DFT results

Calculations on Y2NbS5 (P1) with r2SCAN+rVV10 yield an E_f of -1.93 eV per atom.
Calculations on AlGe4 (Pmm2) with r²SCAN yield an E_f of 0.06 eV per atom.
With r²SCAN, we obtain for triiron boride (Fe3B) (#86) an E_f of -0.17 eV per atom.
Calculations on RuSc2FeTe6 (#6) with r2SCAN+rVV10 yield an E_f of -0.80 eV per atom.
Calculations on Sc2SbS5 (P-1) with r2SCAN+rVV10 yield an E_f of -1.39 eV per atom.
Calculations on Tl2BaGeTe4 (P-421c) with r²SCAN yield an E_f of -0.72 eV per atom.
Calculations on Zn2GeO3 (P21) with r²SCAN yield an E_f of -1.54 eV per atom.
With r²SCAN, we obtain for NiTlCs2Br3Cl3 (#139) an E_f of -1.39 eV per atom.
With r2SCAN+rVV10, we obtain for CdNdFrPo2Te (#63) an E_f of -1.15 eV per atom.
Calculations on CrTcO4 (I41md) with r²SCAN yield an E_f of -1.98 eV per atom.
With r²SCAN, we obtain for BaNb2Co2As4 (P-6m2) an E_f of -0.55 eV per atom.
With r²SCAN, we obtain for In4ScN5 (#216) an E_f of -0.21 eV per atom.